{"compound": "an O vacancy near the interface of amorphous SiO2 on β-Ga2O3(-201)", "system": "3.0 Å into the β-Ga2O3 from interface 2, at a site bonded to 4 Ga", "method": "r2SCAN", "remark": "one site in one model; includes a wider rearrangement of the stack; not converged with the cell's size; the same calculation in HSE06 missed its lab check", "effective correlation energy U for defect charge q = +1 [eV]": -1.28}
{"compound": "SiH3-SiH3 silicon cluster model with its Si-Si bond oxidized by H2O2 in aqueous solution", "system": "stepwise oxidative pathway, 1 M etchant, 4 added explicit waters", "method": "ωB97M-V/C-PCM//B3LYP-D4", "remark": "this method missed its lab check; the change with temperature is unreliable", "log10 of the Eyring rate constant per bond (s⁻¹) at 80 °C and 1 M etchant": -8.2}
{"compound": "Mg-doped polar orthorhombic Hf0.5Zr0.5O2 (Pca2₁) with Mg on 6.25% of cation sites and charge-compensating vacancies on 3.12% of O sites", "system": "(111) epitaxial film, biaxial strain of 0%, alloy modelled by one Hf15Zr15Mg2O62 SQS, spatially uniform switching by oxygen transit through the metal planes, via Pbcm", "method": "LDA", "remark": "the same calculation in r2SCAN+rVV10 missed its lab check; real films switch at far lower fields", "Ec (intrinsic, max. path slope, forward) [MV/cm]": 20.5, "theoretical intrinsic coercivity from the steepest slope of the polarization-reversal path, backward [MV/cm]": 16.4}
{"compound": "uncovered (110) surface of TiO2 with the rutile structure", "system": "ordered monolayer of the thiol C10H5F17S (R-SH → RS* + H*, R = 1H,1H,2H,2H-perfluorodecyl, H* on a surface anion), 3.49 molecules/nm², 2 per cell", "method": "rev-vdW-DF2", "remark": "not checked against measurements; sensitive to the slab's thickness; protons moved, so the layer isn't quite the equation's product", "average reaction energy per adsorbate (uncoated surface and gas as reference, negative = favourable) [eV]": -1.53, "SAM formation energy per area vs the unfunctionalized surface and gas-phase precursor (favorable when negative) [eV/nm²]": -5.3}
{"compound": "TS of the protolysis GeCl3I(g) + HI(g) → GeCl2I2(g) + HCl(g)", "system": "on the singlet surface", "method": "ωB97X-D3(BJ)", "modulus of the imaginary frequency ω‡ [cm-1]": 538, "Hirshfeld partial charge summed over the first reactant's atoms [e]": 0.03}
{"compound": "the reaction H2O* → OH* + H* on Mo(110) precovered with 2.9 (CH3)3CN per nm²", "system": "1.75 nm² cell", "method": "RPBE//rev-vdW-DF2", "remark": "any barrier to entering the layer is left out", "transition-state level on the energy profile, with the gas-phase reactant as zero [eV]": 0.49}
{"compound": "amorphous phase of In-Ga-Zn-O with 2:3:1 cation stoichiometry", "system": "O atom (bonded to 1 Ga and 2 Zn; 3.19 Å from the defect) at interstitial H (charge -1; as H on metal; nearest metals In at 2.0 Å, In at 2.0 Å, Ga at 2.6 Å, Zn at 3.2 Å and In at 3.3 Å)", "method": "HSE06 on r²SCAN geometries", "remark": "such values missed their lab check; a learned potential made the glass; usually not the lowest form at this charge", "C_Q(¹⁷O) [MHz]": 5.75}
{"compound": "(2×2)-O_fcc/Ir(111) at θ_O = 0.25", "system": "surface O atom (bonded to Ir, and to Si of the adsorbate; 0.8 Å above the adsorbate-free surface's top heavy atom) beside intact adsorbed SiCl2, θ = 0.98 nm⁻²", "method": "r²SCAN on r²SCAN+rVV10 geometries", "remark": "a bond of the surface opens", "O Bader charge (ground state) [e]": -1.27, "Bader charge on O in the core-hole state, including the charge of the hole [e]": -0.83}